{"formula": "low-density amorphous InGaZnO4 (4.75 g/cm³)", "case": "O atom (bonded to 2 Ga and 1 Zn at 1.83 to 2.05 Å), defect-free, quenched sample 6", "xc": "HSE06 on r²SCAN geometries", "remark": "such values missed their lab check; a learned potential made the glass", "electric quadrupole coupling constant C_Q of the O-17 nucleus [MHz]": 5.05}
{"formula": "bare (111) facet of bixbyite-structured In2O3", "case": "reaction In* + TaCl5(g) → [1 Ta in In's place, with 2 Cl adsorbed]* + InCl3(g) at a top In atom (originally bonded to 5 O), 1.78 nm² cell", "xc": "HSE06-D3(BJ)//r²SCAN+rVV10", "remark": "not checked against measurements", "conversion energy ΔE_conv [eV]": -4.26}
{"formula": "gas-phase reaction Ti(tBu)Cl3 → TiHCl3 + Me2C=CH2", "xc": "transition-state theory on ωB97M-V//PBE0-D3(BJ)", "remark": "not checked against measurements", "log10(k∞/s⁻¹) at 200 °C": -2.3, "log10(k∞/s⁻¹) at 300 °C": 0.5, "log10(k∞/s⁻¹) at 400 °C": 2.4}
{"formula": "amorphous indium gallium oxide with an atomic In:Ga ratio of 1:5", "case": "O atom (bonded to 2 In and 2 Ga; 2.84 Å from the defect) at interstitial H (charge +1; as a hydroxyl; nearest metals Ga at 2.3 Å, Ga at 2.4 Å, Ga at 2.5 Å, In at 3.1 Å and In at 3.2 Å)", "xc": "r²SCAN", "remark": "not checked against measurements; a learned potential made the glass; without the cell's charged background, about 0.2 eV higher per unit of positive charge; with the core hole its sign may differ", "initial-state O 1s core-level binding energy shift relative to the O average in the defect-free film [eV]": -0.01, "initial-state chemical shift of the O 1s XPS binding energy from the same atom's defect-free value [eV]": 0.15}
{"formula": "the reaction RuOF4(g) + 1/3 Al(CH3)3(g) → Ru(s) + 1/3 AlF3(g) + CF2O(g) + H2(g) + HF(g)", "xc": "ωB97M(2) with measured sublimation enthalpies", "remark": "the same calculation in ωB97M-V missed its lab check", "reaction enthalpy at 298 K [eV]": -4.90}
{"formula": "NiSi", "sg": "No. 62", "case": "S bound to the Ni vacancy, S next to 4 Si and 1 Ni", "xc": "RPBE on rescaled r²SCAN geometries", "remark": "not checked against measurements", "ZPE-uncorrected E_bind(S_i–vacancy) with attraction taken as positive [eV]": 1.93, "trapping energy of interstitial sulfur at the vacancy (positive if trapping is favourable, including r2SCAN zero-point energy) [eV]": 1.93}
{"formula": "gas-phase reaction GaMe2(OiPr) + NH3 → GaMe(NH2)(OiPr) + CH4", "xc": "transition-state theory on ωB97M-V//PBE0-D3(BJ)", "remark": "not checked against measurements; the barrier from the reactants' complex may be much higher", "log10(k_obs/s⁻¹) under pseudo-first-order conditions, 100 Pa co-reactant, 200 °C": -8.2, "log10(k_obs/s⁻¹) under pseudo-first-order conditions, 100 Pa co-reactant, 300 °C": -6.4, "log10(k_obs/s⁻¹) under pseudo-first-order conditions, 100 Pa co-reactant, 400 °C": -5.1}
{"formula": "beta-Si3N4", "case": "interstitial Ir (Ir_i), net spin 1 μB at charge +2 and 2 μB at charge +1", "xc": "HSE06", "remark": "a lower electronic state was found; such values missed their lab check", "ΔE_rel at q = +2, initial geometry q = +1 [eV]": 1.12, "Huang–Rhys factor in charge state +2, starting from the geometry of charge state +1": 19, "effective phonon energy ħΩ in charge state +2, along the +2/+1 configuration coordinate [meV]": 52, "ΔE_rel at q = +1, initial geometry q = +2 [eV]": 1.12, "Huang–Rhys factor in charge state +1, starting from the geometry of charge state +2": 23, "effective phonon energy ħΩ in charge state +1, along the +2/+1 configuration coordinate [meV]": 43}
{"formula": "tetragonal (P42/nmc) HfO2 with Ni on 3.12% of the cation sites and compensating vacancies on 1.56% of the O sites", "case": "stress-free, one quasi-random Hf31NiO63 cell", "xc": "HSE06", "remark": "not checked against measurements; the tetragonal cell is distorted, and is tetragonal only on average", "computed energy gap (counting any defect levels) [eV]": 5.24}
{"formula": "amorphous Si28B6P4O75 (BPSG, 3 B : 2 P : 14 Si)", "case": "reaction P-O + NH3 → P-NH2 + H-O of one molecule with one P-O bond, at one 1.58 Å bond picked as typical, with the attacked P bonded to 4 O, and the leaving O to 1 B and 1 P at an angle of 140° to the bond", "xc": "transition-state theory on r²SCAN+rVV10", "remark": "not checked against measurements; the glass is a bond-switching model; other bonds change too; may be several orders of magnitude too high; rough, as the saddle's unstable mode wasn't resolved; no tunnelling or back reaction", "log10 of the rate in s⁻¹, normalized per bond, at the equilibrium gas loading for 1 bar and 25 °C": -27.2}
{"formula": "pristine AlN(10-10)", "case": "Zr atom (bonded to 4 Cl, and to 2 N of the surface) of intact adsorbed ZrCl4, coverage 1.08 per nm²", "xc": "r²SCAN ΔSCF on r²SCAN+rVV10 geometries", "remark": "not checked against measurements; less sure for a transition metal in a compound", "Zr 3d5/2 CLS in the initial-state approximation, relative to Zr bonded to 4 Cl in an isolated ZrCl4 molecule [eV]": -0.34}
{"formula": "(bis(trimethylsilyl)amido)diethylindium adsorbed on bare Cu(111)", "case": "coverage 0.67 per nm², intact", "xc": "r²SCAN+rVV10", "deformation energy of the surface [eV]": 0.47, "deformation energy of the adsorbate [eV]": 1.38, "interaction energy of the strained adsorbate and surface in the distortion/interaction analysis [eV]": -3.60, "nonlocal dispersion contribution to the adsorption energy [eV]": -1.20}
{"formula": "gas-phase dissociative electron attachment e⁻ + BMe2Br → BMeBr⁻ + CH3", "xc": "ωB97M-V//ωB97X-D3(BJ)", "remark": "not checked against measurements", "thermochemical reaction threshold ΔE(0 K) [eV]": 3.69}
{"formula": "CH2NC(CH3)NCH2* → CH2NC(CH3)NCH* + H* step on the Ni-terminated δ-Ni2Si(100) slab (axes b < a < c)", "xc": "rev-vdW-DF2", "remark": "this method missed its lab check", "E_a from the adsorbed reactant [eV]": 0.88}
{"formula": "c-C(CH2CH3)CH2CHCHCHCH/Mo(110)", "xc": "optB88-vdW//rev-vdW-DF2", "remark": "the same calculation in rev-vdW-DF2 missed its lab check", "reaction energy of formation from gaseous CH4 and gaseous H2 [eV]": 5.26}
{"formula": "1H-WS2 monolayer, free-standing, with one top-side S point vacancy and one Bi atom", "xc": "r²SCAN+rVV10", "remark": "not checked against measurements", "energy barrier for penetration through the sheet from above, measured from the landing site [eV]": 9.47, "activation energy for passing through the sheet from below, starting from the landing site [eV]": 7.12}
{"formula": "amorphous indium zinc oxide with an atomic In:Zn ratio of 1:2", "case": "O atom (bonded to 3 In and 1 Zn; 3.30 Å from the defect) at an O vacancy holding two H (charge +2; as one H on metal and a hydroxyl; the missing O was bonded to 2 In and 2 Zn; nearest metals Zn at 1.9 Å, In at 2.0 Å, In at 2.3 Å, Zn at 3.0 Å and Zn at 3.5 Å)", "xc": "r²SCAN", "remark": "such values missed their lab check; a learned potential made the glass", "electric quadrupole coupling constant C_Q of the O-17 nucleus [MHz]": 2.47, "EFG asymmetry parameter η": 0.43}
{"formula": "W/o-Hf0.5Zr0.5O2/W stack in short circuit ((001)-oriented Pca2_1 film, (110)-oriented metal)", "case": "8 cation planes thick, ordered alloy, bcc W strained to fit the film, abrupt single-domain model, polarization counted from cubic fluorite, with 1/2 O removed for each outermost cation at its top interface, polarized away from the top interface", "xc": "PBEsol on r²SCAN+rVV10 geometries", "remark": "not checked against measurements; includes any change in the interface's reconstruction", "relative formation energy ΔE_f (stoichiometric interface as zero, O2 reservoir at 0 K, uncorrected) [eV per O removed]": 4.22}
{"formula": "alpha-Al2O3", "sg": "No. 167", "case": "O self-interstitial (O_i), net spin 0 μB at charge 0 and 1 μB at charge -1", "xc": "HISS + one-dimensional multiphonon theory with HSE06 coupling", "remark": "one charge is never the lowest (negative U); from an extrapolated curve; other routes probably dominate; such values missed their lab check badly, and real capture can be far faster", "direct MPE electron capture cross section at room temperature (initial charge 0) [cm²]": 1.2e-19}
{"formula": "SiO2 (amorphous, 4.1 surface OH per nm²)", "case": "C atom (in C4H10OSi; bonded to 3 H and C) of the adsorbed product of the step O-H* + O-Si(nPr)(OMe)2* → (O)2Si(nPr)(OMe)* + MeOH (earlier: Si(nPr)(OMe)3 binds at O-H and loses OMe as MeOH), coverage 0.69 per nm²", "xc": "r²SCAN ΔSCF on r²SCAN+rVV10 geometries", "remark": "its lab check passed, but had no case like this; one small patch, and a learned potential made the glass; the surface is metastable, as it has a lower form; the product may have lower forms", "C 1s XPS peak position on a binding-energy scale zeroed at the adsorbate-free surface's vacuum level and calibrated with one measured line [eV]": 290.65}
{"formula": "Hf-substituted perovskite BaTiO3 (2 Hf on Ti sites per 8 formula units)", "case": "one quasi-random cell, stress-free, space group Cm, pseudocubic axes a ≤ b ≤ c", "xc": "r²SCAN+rVV10", "remark": "not checked against measurements", "a-axis length [Å]": 4.028, "b [Å]": 4.028, "lattice constant c [Å]": 4.105, "cell volume divided by the number of formula units [Å³]": 66.59, "average cation–anion–cation bond angle between linked octahedra [°]": 173.1, "largest departure of a unit-cell angle from 90° [°]": 0.2}
{"formula": "surface obtained from bare a-HfO2 by exchanging 0.8 O per nm² for 2 Cl apiece", "case": "1.20 nm² cell", "xc": "r²SCAN+rVV10", "remark": "from a provisional projection; one patch of a glass that a learned potential made", "average Hf-O back-bond ICOHP before surface modification (bonds that stay intact, surface Hf that receives 1 added Cl) [eV]": -4.65, "bond-averaged ICOHP for intact back bonds from surface Hf with 1 added Cl to neighboring O, after modification [eV]": -4.78}
{"formula": "MgO", "sg": "Fm-3m", "case": "in shear on (111) along [1-10], other stresses relaxed", "xc": "RPBE", "remark": "the same calculation in r2SCAN missed its lab check; in r2SCAN an instability sets in before the peak", "ideal shear strength (first maximum of the true stress) [GPa]": 13.8}
{"formula": "the reaction CH2OH* → HCHO* + H* on Si-terminated MnP-type RhSi(011) (axes b < a < c)", "xc": "rev-vdW-DF2", "d_TS(O-H), breaking bond [Å]": 1.28, "abs(ν_imag) at the TS, rigid slab [1/cm]": 1089, "net Bader charge on the adsorbate in the activated complex [e]": -0.95, "zero-point energy contribution to the forward activation barrier [eV]": -0.14}
{"formula": "gaseous HfH(iPr)3", "case": "name: hydridotriisopropylhafnium", "xc": "ωB97X-D3(BJ)", "Hf–H interatomic distance (central atom to ligand) [Å]": 1.891, "smallest hafnium–carbon internuclear separation (central atom to ligand) [Å]": 2.196, "center-to-ligand d_max(Hf–C) [Å]": 2.209, "smallest C–Hf–C bond angle [°]": 106, "largest ∠C–Hf–C [°]": 110, "smallest carbon–hafnium–hydrogen angle [°]": 109}
{"formula": "amorphous phase of In-Ga-Zn-O with 3:2:1 cation stoichiometry", "case": "O atom (bonded to 2 In and 1 Ga; 3.26 Å from the defect) at an O vacancy (charge 0; the missing O was bonded to 2 In and 1 Ga; nearest metals In at 1.8 Å, In at 2.3 Å, Ga at 2.6 Å, Ga at 3.0 Å and Ga at 3.3 Å)", "xc": "r²SCAN", "remark": "not checked against measurements; a learned potential made the glass; it may ionize in a larger cell; with the core hole its sign may differ", "initial-state O 1s core-level binding energy shift relative to the O average in the defect-free film [eV]": -0.27, "initial-state chemical shift of the O 1s XPS binding energy from the same atom's defect-free value [eV]": 0.16}
{"formula": "unmodified tungsten (110)", "case": "ordered monolayer of the thiol C7H8S (R-SH → RS* + ½ H2, R = benzyl)", "xc": "optB88-vdW on rev-vdW-DF2 geometries", "remark": "this kind of calculation missed its lab check", "grafting density giving the lowest per-molecule energy (of 3.54, 4.04 and 4.72) [molecules/nm²]": 3.54}
{"formula": "ligand exchange [TaO(OH)3(H2O)2] + C2H6O2 → [Ta(C2H4O2)(OH)3(H2O)] + 2 H2O in water", "case": "ligand, in any protonation state: ethylene glycol", "xc": "LC-ωPBE-D3(BJ)/SMD//B3LYP-D4 with no outer waters", "remark": "not checked against measurements, and ωB97M-V/SMD's mean absolute error on binding constants is 8.1 log units", "log10 equilibrium constant (25 °C)": 5.7}
{"formula": "an adlayer of CO on Si/Ti-terminated C54-TiSi2(131) (axes a < b < c)", "case": "1.11 nm² cell", "xc": "RPBE//rev-vdW-DF2", "remark": "not checked against measurements; the surface itself rearranges; a forced packing, past saturation", "mean energy of adsorption per adsorbed species at 14.5 nm⁻² (more negative = stronger binding, zero = unbound) [eV]": -0.10}
{"formula": "aqueous SiF3-CH(SiH3)2 + F⁻ reaction (Si-C cleavage, SiC or SiCO cluster model)", "case": "3 further explicit waters, etchant at 1 mol/L, associative path", "xc": "PBE0-D3(BJ)/SMD//B3LYP-D4", "remark": "this method missed its lab check", "Gibbs free energy of the reactant complex relative to the separated reactants at 25 °C [kJ mol⁻¹]": 36.0, "Gibbs energy of the first transition state relative to the separated reactants (Si-F forms and Si-O forms, 25 °C) [kJ/mol]": 90.5, "G_rel of the intermediate (adduct, 25 °C, separated reactants as reference) [kJ mol⁻¹]": 13.2, "relative free energy of TS2 at 25 °C (Si-C cleavage and H transfer, separated reactants taken as zero) [kJ mol⁻¹]": 102.5, "product-complex free energy at 25 °C, referenced to the free reactants [kJ mol⁻¹]": -84.8}
{"formula": "Ni(CH3CH(CH2)NC(CH3)NCH(CH3)CH3)(iPr-amd) adsorbed on Al/Ni-terminated NiAl(110)", "case": "iPr-amd: N,N'-diisopropylacetamidinate", "xc": "rev-vdW-DF2", "longest intra-adsorbate C-N bond length [Å]": 1.51, "d(Ni–N) in the adsorbate [Å]": 1.97}
{"formula": "Si(100)-(2×1), with one H on each dimer atom", "case": "reaction Si-H* + HfCl4 → Si-HfCl3* + HCl (ligand exchange on a hydrogen-ended surface), 1.18 nm² cell", "xc": "RPBE//r²SCAN+rVV10", "remark": "not checked against measurements", "adsorption energy before reaction, E(adsorbed) − E(separated) [eV]": 0.52, "energy of reaction between isolated reactants and isolated products [eV]": 1.80, "reaction energy ΔE, separated reactants → adsorbed products (before desorption) [eV]": 2.02, "desorption energy of the gaseous product [eV]": -0.22}